First-principles data

* silicon dangling bond back-bonded to one oxygen and two germanium atoms near the interface of HfO2/SiO2 on Si0.75Ge0.25(001) biaxially strained to match silicon, 0.4 Å into the Si0.75Ge0.25 from interface 4, the lower (001) face of Si0.75Ge0.25 against SiO2, total charge 0, reaction: among the atoms of Si-H + HCl, a step that breaks Si-H, O-H and Hf-Cl and forms Si-Cl and H-H: RPBE (remark: one path at one site in one model; not checked against measurements) initial-state energy relative to the isolated neutral passivated site and gas-phase HCl -0.75 eV, reaction energy from isolated reactants to isolated products -0.50 eV